Simulation summary

When RbTaMoSe4 (Pmm2) is calculated with r2SCAN+rVV10, the crystallographic density D$_x$ is 6.36 g/cm3, the energy relative to competing phases is -16 meV/atom and the cohesive energy (E$_{coh}$) is 4.75 eV per atom.
When tetragonal ZrTiBi (I4/mmm) is calculated with r2SCAN+rVV10, the crystallographic density D$_x$ is 8.86 g/cm3, the cohesive energy (E$_{coh}$) is 4.87 eV per atom and the electronic DOS g(E$_F$) is 0.463 per eV per atom.
When monoclinic Rb$_2$PdPt (P2$_1$/m) is calculated with r2SCAN, the crystallographic density D$_x$ is 5.83 g/cm3, the cohesive energy (E$_{coh}$) is 2.78 eV per atom and the electronic DOS g(E$_F$) is 0.245 per eV per atom.
We ran r2SCAN+U on trirutile Cr$_2$MoO$_6$ and found that its crystallographic density D$_x$ is 5.29 g/cm3 and its energy relative to competing phases is 12 meV/atom.
We ran r2SCAN+rVV10 on tetragonal Th$_2$In$_5$Te$_2$ (I4/mmm) and found that its crystallographic density D$_x$ is 8.35 g/cm3, its energy relative to competing phases is 6 meV/atom, its cohesive energy (E$_{coh}$) is 4.09 eV per atom and its electronic DOS g(E$_F$) is 0.23 per eV per atom.
We ran r2SCAN on Ni3GaN (Pm-3m) and found that its crystallographic density D$_x$ is 8.22 g/cm3, its cohesive energy (E$_{coh}$) is 4.48 eV per atom and its electronic DOS g(E$_F$) is 0.307 per eV per atom.
When monoclinic ScInAl$_2$O$_6$ (P2/m) is calculated with r2SCAN, the crystallographic density D$_x$ is 4.47 g/cm3, the energy relative to competing phases is 39 meV/atom and the cohesive energy (E$_{coh}$) is 6.10 eV per atom.
We ran r2SCAN+U+rVV10 on GeMoO2(PO4) (P21/c) and found that its crystallographic density D$_x$ is 4.38 g/cm3 and its energy relative to competing phases is 79 meV/atom.